Simulation summary

When a neutral Ta-on-W antisite (14-fold site) in Ta2W3Mo2 (space group C2/m) (28-atom cell, from the pure elements) is calculated with LDA (remark: doubtful: it includes the strain energy of another functional's geometry), the E<sub>form</sub> is -0.28 eV.
When a V<sub>As</sub><sup>0</sup> center in MgAg<sub>2</sub>AsS<sub>4</sub> (space group I-4) (32-atom cell, from the pure elements) is calculated with PET-OMAD-S (machine-learned potential), the E<sub>form</sub> is 2.07 eV.
When a neutral Ba interstitial in Ba2NiO4 (space group I4/mmm) (35-atom cell, from the pure elements) is calculated with OFR2 (remark: doubtful: it includes the strain energy of another functional's geometry), the E<sub>form</sub> is -0.08 eV.
We ran MACE-MPA-0+D3(BJ) (machine-learned potential) on a V<sub>S</sub><sup>0</sup> center (site 3 of 4) in ordered Cd<sub>0.25</sub>Zn<sub>0.75</sub>S (space group Cm) (32-atom cell, from the pure elements) and found that its E<sub>form</sub> is 4.17 eV.
We ran HSE06 on a V<sub>N</sub><sup>0</sup> center in HfZr<sub>2</sub>N (space group Immm) (36-atom cell, from the pure elements) (remark: doubtful: it includes the strain energy of another functional's geometry) and found that its E<sub>form</sub> is 4.51 eV.
We ran vdW-DF-C09 on a V<sub>S</sub><sup>0</sup> center (next to 1 Hg and 3 Zn) in HgZn<sub>2</sub>S<sub>2</sub>Se (space group R3m) (24-atom cell, from the pure elements) (remark: doubtful: it includes the strain energy of another functional's geometry) and found that its E<sub>form</sub> is 2.88 eV.
We ran r2SCAN on a V<sub>Hf</sub><sup>0</sup> center (17-fold site) in Hf<sub>5</sub>Ge<sub>3</sub>N (space group P6<sub>3</sub>/mcm) (36-atom cell, from the pure elements) and found that its E<sub>form</sub> is 3.48 eV.
We ran HSE06 on a V<sub>Nb</sub><sup>0</sup> center (site 1 of 2) in ordered TiTa<sub>0.5</sub>Nb<sub>0.5</sub>C (space group P3m1) (48-atom cell, from the pure elements) (remark: doubtful: it includes the strain energy of another functional's geometry) and found that its E<sub>form</sub> is 5.77 eV.